Simulation summary

Within r2SCAN meta-GGA, the recoil ejection of S from the surface of clean Mo(110) surface after addition of 7.2 S/nm² (T = 0 K, cell area A = 0.84 nm², outward recoil ⊥ surface, S bound to 4 substrate Mo atoms, height −0.01 Å relative to the topmost atom) is found to have a pre-kick mean S-Mo bond length to the surface of 2.60 angstrom, a net Bader charge of the kicked sulfur atom prior to recoil of -0.69 e and a mean Bader charge on the bonded Mo neighbors before the kick of 0.30 e.